Formula  Symmetry  Case  Functional  Remark  Substitutional energy [eV]
S₂Sn  No. 141  Br on the S site, 1-in-16 replacement  PET-OMAD-S (machine-learned potential)  -  -0.5
Cd2Ta2O7  Fd-3m  Li substituting for Cd, 1 in 8  DFT-PBEsol  -  0.5
ordered Hf₀.₇₅Ti₀.₂₅C  No. 221  B on the C site (next to 4 Hf and 2 Ti), 1-in-16 replacement  DFT-PBEsol  -  1.1
MgTe₃Zn₂  No. 156  Se on the Te site (next to 4 Zn), 1-in-12 replacement  DFT-PBE  doubtful: it includes the strain energy of another functional's geometry  -0.3
CdS₃TeZn₃  No. 156  Cl on the Te site, 1-in-4 replacement  DFT-PBEsol  -  0.1
Cd₄Mg₂S₃Se₃  No. 164  Br on the S site (next to 6 Mg), 1-in-9 replacement  DFT-PBE  doubtful  -0.2
Li₂PtSb  No. 216  Si on the Sb site, 1-in-8 replacement  SevenNet-l3i5 (machine-learned potential)  -  -0.2
alpha′-Ag₃In  No. 221  Au on the Ag site, 1-in-24 replacement  PET-OMAD-S (machine-learned potential)  -  -0.2
AsGaNiPd  No. 31  Ag on the Pd site, 1-in-8 replacement  PET-OMAD-S (machine-learned potential)  -  1.4
Al2TeSe  -  Sb substituting for Se in a sheet, 1 in 9  DFT-PBEsol  -  2.2
ordered Ga₀.₄Al₀.₆  No. 12  In on the Ga site, 1-in-12 replacement  SevenNet-0 (machine-learned potential)  -  0.4
InNbSe₂Te₂  No. 10  Cl on the Te site, 1-in-8 replacement  PBE+D3(BJ)  -  -1.1